Computed values

formula	space group	case	method	remark	result
TlLiHgTe2	I-4m2	-	PET-MAD-S 1.6 (machine-learned potential)	without LO-TO splitting	highest-frequency Γ mode without LO–TO splitting 244 cm^-1
Ba2PtCu	R3m	-	HSE06	-	computed E_gap 0.00 eV
ruthenium arsenide Ru3As	Pm-3n	on the lattice of Fe3As	LDA	-	computed E_gap 0.00 eV
GaInPd2ScLa	Cm	-	r²SCAN	-	energy relative to the P2/m ordering 7.077 meV per atom
In4GaSb2As3	Cm	-	r²SCAN	-	V/N 29.8 A^3/atom
AuTaBr6	R-3	at 8 GPa	PBEsol	doubtful	hole effective mass mh* harmonically averaged over directions 0.389 mₑ
HfV2NiSi4	Pm	-	PBEsol	-	density of electronic states g(E) within roughly 0.2 eV on either side of the Fermi level 0.634 states/eV per atom
platinum silicide Pt7Si	Fm-3m	-	PET-OMAD-S (machine-learned potential)	-	longitudinal sound velocity vl (polycrystalline) 4.034 km s⁻¹; transverse acoustic velocity vT in polycrystalline form 1.591 km s⁻¹; ΘD (elastic) 219.0 K
Ca-Ir-Al compound Ca2Ir2Al	Immm	-1.5% uniaxial strain along [001]	MACE-MPA-0 (machine-learned potential)	-	strain energy 1.651 meV per atom; uniaxial stress σ (positive in tension) -1.708 GPa
Ca4Zn2Al	R-3m	-	LDA (VWN)	-	density of electronic states g(E) within roughly 0.2 eV on either side of the Fermi level 0.753 states/eV per atom
ordered Mg0.5Cd0.5S	P3m1	-	HSE06	-	V/N 24.1 A^3/atom
CrVF6	R-3	-	LDA	-	maximum atom-resolved spin moment 2.765 μB
GeBi2Se2Te2	R-3m	-	SevenNet-l3i5 (machine-learned potential)	doubtful: it relaxed to a cell whose proportions differ from the given one's by over 8%	V/N 30.0 A^3/atom
ordered Cd0.5Zn0.5S0.75Se0.25	P3m1	-	LDA	-	effective mass of electrons 0.11 mₑ
Nb-Mg-Pd compound Nb6MgPd3	Amm2	-	r2SCAN+SOC	-	computed E_gap 0.00 eV
Y4V3GaO12	P-1	-	MACE-MPA-0 (machine-learned potential)	-	bulk modulus B 175 GPa